Simulation summary

We ran r2SCAN+rVV10 on Zn2HfO4 (C2/m, #12) and found that its volume is 12.4 Å³ per atom. When MnB4 (Im-3m, #229) is calculated with PBEsol+DMFT at 600 K with a fixed double counting, the magnetic ions' share of the states at the poorer edge of the gap by DMFT, taken as 0 if there is no gap or a wide band sets it is 0.00 %. We ran DFT (r2SCAN) on MoCrAl2B2 (Amm2, #38) and found that its shear modulus is 152 GPa and its Young's modulus is 369 GPa. When Ta4NbGeB2 (I4/mcm, #140) is calculated with DFT (r2SCAN), the density is 13.32 g/cm³, the energy above competing phases is 2 meV/atom, the cohesive energy is 7.48 eV/atom and the states at Fermi level is 0.29 per eV per atom.